According to MACE-MPA-0 (machine-learned potential), Co6PdGaN2 (#123) has a formation energy from the elements of -0.10 eV per atom.

According to optB86b-vdW, RuFeAl2 (#123) (remark: doubtful: it includes the strain energy of another functional's geometry) has a formation energy from the elements of -0.48 eV per atom.

At the MACE-MPA-0 (machine-learned potential) level, ordered Si0.5Sn0.5 (#221) shows a formation energy from the elements of 0.46 eV per atom.

According to MACE-MPA-0 (machine-learned potential), Ti3Nb2Ru5 (#10) has a formation energy from the elements of -0.54 eV per atom.

According to vdW-DF-cx, Ni2TlS2 (#139) (remark: doubtful: it includes the strain energy of another functional's geometry) has a formation energy from the elements of -0.46 eV per atom.

According to PBE, HgFeAl4Se8 (#216) (remark: doubtful: it includes the strain energy of another functional's geometry) has a formation energy from the elements of -0.70 eV per atom.

At the PBE level, CdMnO3 (#140) shows a formation energy from the elements of -1.35 eV per atom.

According to r2SCAN, Lu4In4AlGaN10 (Pm) (remark: doubtful: it includes the strain energy of another functional's geometry) has a formation energy from the elements of -0.87 eV per atom.

At the PBEsol level, ordered Mg0.5Zn0.5O (#156) shows a formation energy from the elements of -2.10 eV per atom.

According to RPBE, NiW2 (Fm-3m) has a formation energy from the elements of 0.84 eV per atom.

According to LDA, CdVBiO6 (P-1) has a formation energy from the elements of -1.71 eV per atom.

At the PBE level, NiAs2 (C2/c) shows a formation energy from the elements of -0.11 eV per atom.

At the PET-OMat-S (machine-learned potential) level, HfTaNbC3 (#164) (P-3m1 order with 33% unlike pairs) shows a formation energy from the elements of -0.75 eV per atom.

At the PBEsol level, Na6CSe (#166) shows a formation energy from the elements of 0.19 eV per atom.

At the MACE-MPA-0 (machine-learned potential) level, ScGaO3 (#15) shows a formation energy from the elements of -2.70 eV per atom.

At the SCAN level, Ta2ZnSi (Pmmm) (remark: doubtful: it includes the strain energy of another functional's geometry) shows a formation energy from the elements of -0.08 eV per atom.

According to rVV10, TiSi2C2Sn (#156) has a formation energy from the elements of 0.13 eV per atom.

According to PBE+D3(BJ), WMo2ReS8 (Cm) has a formation energy from the elements of -0.84 eV per atom.

At the PET-OMAD-S (machine-learned potential) level, In2NP (#115) shows a formation energy from the elements of 0.03 eV per atom.

At the PBE+D3(BJ) level, Mg3Ag2S4 (P-43m) shows a formation energy from the elements of -0.92 eV per atom.

According to PBE, Zr3AlC2 MAX phase has a formation energy from the elements of -0.81 eV per atom.

According to PBE, ZrSiC2 (P3m1) (P3m1 order with 25% unlike pairs) (remark: doubtful: it includes the strain energy of another functional's geometry) has a formation energy from the elements of -0.08 eV per atom.

According to PET-MAD-S 1.6 (machine-learned potential), CuIn5S8 (F-43m) has a formation energy from the elements of -0.76 eV per atom.

At the LDA level, BaPbZrNbO6 (#99) shows a formation energy from the elements of -3.11 eV per atom.